Simulation summary

Within r²SCAN, the (1 1 1) facet of Cs₂CuInCl₆ in Fm-3m is found to have a valence band maximum below the vacuum level of 5.0 eV.
The (1 1 0) facet of LiAsN₂ in I-42d was studied in r²SCAN, where its valence band maximum below the vacuum level equals 6.3 eV.
Within r²SCAN, the (02-21) surface of Ba2Mg3ZnP4 in P-3m1 is found to have a valence band maximum below the vacuum level of 3.7 eV.
Within GGA-PBEsol, the (1 1 0) facet of Be₂As₂O₇ in Cmmm is found to have a valence band maximum below the vacuum level of 7.5 eV.
Within r2SCAN+D4, the (010) surface of As2TeSe2 in P21/c is found to have a valence band maximum below the vacuum level of 5.3 eV.
The (1 0 1) facet of K₂Na₃SiP₃ in P2₁/c was studied in r²SCAN, where its valence band maximum below the vacuum level equals 2.7 eV.
The (0 0 1) facet of SrCaScRuO₆ in P2₁ was studied in r²SCAN, where its valence band maximum below the vacuum level equals 4.4 eV.
Within r²SCAN, the (0 1 0) facet of Ca₅Nb₃O₁₂ in P2₁/c is found to have a valence band maximum below the vacuum level of 1.8 eV.
Within r²SCAN, the (2 0 -1) facet of Mg₂NbN₃ in C2/c is found to have a valence band maximum below the vacuum level of 5.0 eV.
The (5-3-22) facet of LaAl₇V₆O₁₈ in R-3 was studied in r²SCAN, where its valence band maximum below the vacuum level equals 2.3 eV.
Within r2SCAN+rVV10, the (01-12) facet of WO₃ in R3c is found to have a valence band maximum below the vacuum level of 8.1 eV.
Within r²SCAN, the (102) surface of MgZn3Se4 in I-42m is found to have a valence band maximum below the vacuum level of 6.1 eV.